| compound | system | functional | remark | Hill bulk modulus [GPa] | Hill shear modulus [GPa] |
|---|---|---|---|---|---|
| polar orthorhombic (Pca21) Hf0.5Zr0.5O2 with Ca on 6.25% of the cation sites and Ta on 12.5% of the cation sites | stress-free, one quasi-random Hf13Zr13Ta4Ca2O64 cell | hybrid DFT (HSE06) | not checked against measurements | 193 | 104 |
| ZrO₂ in the polar orthorhombic Pca2_1 structure with S substituted on 1.56% of the anion sites | fully relaxed Zr₃₂O₆₃S supercell | DFT-LDA | not checked against measurements | 218 | 106 |
| Hf₀.₅Zr₀.₅O₂ with the monoclinic P21/c structure and dual cation substitution by La (9.38%) and P (9.38%) | fully relaxed, single Hf₁₃Zr₁₃La₃P₃O₆₄ SQS | r2SCAN+rVV10 | not checked against measurements | 150 | 53 |
| La/V co-doped tetragonal ZrO₂ (P42/nmc) with 9.38% La and 9.38% V on the cation sites | fully relaxed, single Zr₂₆La₃V₃O₆₄ SQS | r2SCAN+rVV10 | not checked against measurements; the tetragonal cell is distorted, and is tetragonal only on average | 175 | 52 |
| polar orthorhombic (Pca21) ZrO2 with Y on 6.25% of the cation sites and H on 3.12% of the anion sites | stress-free, one quasi-random Zr30Y2O62H2 cell | DFT (PBEsol) | not checked against measurements | 202 | 98 |
| polar orthorhombic (Pca21) ZrO2 with La on 6.25% of the cation sites, Sc on 6.25% of the cation sites and compensating vacancies on 3.12% of the O sites | stress-free, one quasi-random Zr28La2Sc2O62 cell | DFT (r2SCAN) | not checked against measurements; a more distorted form of the stress-free polar phase is lower | 191 | 87 |